Simulation summary

Formula, Case, Functional, Remark, Result
In on Ta's site in amorphous Ru37Ta37N26, mean over sites, PBEsol on r2SCAN geometries, not checked against measurements; a learned potential made the glass; some hops differ from the host atom's; only 1 site gave a value; sites were chosen for an easy hop of the host's atom, "binding energy to a neighboring Ta vacancy (positive = attractive) 0.29 eV; ΔE_a vs Ta self-diffusion, vacancy hop (barrier difference − binding) -1.28 eV"
Be substituted at the Ta position in non-crystalline Ta50Si20N30, mean over sites, PBEsol on r2SCAN geometries, not checked against measurements; a learned potential made the glass; some hops differ from the host atom's; only 2 sites gave a value; sites were chosen for an easy hop of the host's atom, "binding energy to a neighboring Ta vacancy (positive = attractive) -0.24 eV; ΔE_a vs Ta self-diffusion, vacancy hop (barrier difference − binding) -1.33 eV"
Pd on Ta's site in amorphous TaB2, mean over sites, DFT-r2SCAN, not checked against measurements; a learned potential made the glass; only 2 sites gave a value; sites were chosen for an easy hop of the host's atom, "binding energy to a neighboring Ta vacancy (positive = attractive) 0.10 eV; ΔE_a vs Ta self-diffusion, vacancy hop (barrier difference − binding) -1.88 eV"
Be substituted at the Ta position in non-crystalline Ni50Ta50, mean over sites, PBEsol on r2SCAN geometries, not checked against measurements; a learned potential made the glass; some hops differ from the host atom's; only 2 sites gave a value; sites were chosen for an easy hop of the host's atom, binding energy to a neighboring Ta vacancy (positive = attractive) -0.42 eV
Si on Ta's site in amorphous Ir45Ta55, mean over sites, RPBE on r2SCAN geometries, not checked against measurements; a learned potential made the glass; only 2 sites gave a value; sites were chosen for an easy hop of the host's atom, binding energy to a neighboring Ta vacancy (positive = attractive) -0.64 eV; activation barrier for a jump into an adjacent vacant Ta site 0.56 eV
Ge on Ta's site in amorphous Ni50Ta50, mean over sites, RPBE on r2SCAN geometries, not checked against measurements; a learned potential made the glass; only 2 sites gave a value; sites were chosen for an easy hop of the host's atom, binding energy to a neighboring Ta vacancy (positive = attractive) 0.05 eV; activation barrier for a jump into an adjacent vacant Ta site 0.34 eV
Bi on Ta's site in amorphous Ru37Ta37N26, mean over sites, PBEsol on r2SCAN geometries, not checked against measurements; a learned potential made the glass; some hops differ from the host atom's; only 2 sites gave a value; sites were chosen for an easy hop of the host's atom, "binding energy to a neighboring Ta vacancy (positive = attractive) 0.41 eV; ΔE_a vs Ta self-diffusion, vacancy hop (barrier difference − binding) -1.07 eV"
Ag substituted at the Ta position in non-crystalline TaC, mean over sites, DFT-r2SCAN, not checked against measurements; a learned potential made the glass; some hops differ from the host atom's; only 2 sites gave a value; sites were chosen for an easy hop of the host's atom, binding energy to a neighboring Ta vacancy (positive = attractive) 0.05 eV
P on Ta's site in amorphous Ta50N32O18, mean over sites, RPBE on r2SCAN geometries, not checked against measurements; a learned potential made the glass; some hops differ from the host atom's; sites were chosen for an easy hop of the host's atom, binding energy to a neighboring Ta vacancy (positive = attractive) -0.39 eV